## MgNi2F6 (P42/mnm)
r2SCAN+rVV10 results
calculated direct band gap: 3.55 eV

## AcSiO₂N (C2)
DFT-r2SCAN results
calculated Eg: 3.6 eV